compound; functional; remark; reaction energy for separately adsorbed reactants and products [eV]
step from cyclo[CH(O)CHCHCHCHCH]* and O* (initial state) to cyclo[CCHCHCH(O)CHCH]* and OH* (final state) on the Mo(110) facet; rev-vdW-DF2; not checked against measurements; 1.18